Computed values

Compound  System  Theory  Remark  ΔEel(doublet → quartet) [eV]
gaseous IrF2(OH)⁻  doublet, anion of: difluoro(hydroxo)iridium  PBE0-D3(BJ)//ωB97X-D3(BJ)  -  0.10
gaseous MoCpH(CO)⁻  doublet, anion of: carbonyl(cyclopentadienyl)hydridomolybdenum  B2GP-PLYP-D3(BJ)//ωB97X-D3(BJ)  a ground state's spin is unsure  0.37
gaseous Ru(iPrCp)  name: (isopropylcyclopentadienyl)ruthenium  PBE0-D3(BJ)//ωB97X-D3(BJ)  -  0.31
gaseous PdO2⁻  doublet, anion of: palladium dioxide  B2GP-PLYP-D3(BJ)//ωB97X-D3(BJ)  a ground state's spin is unsure  0.17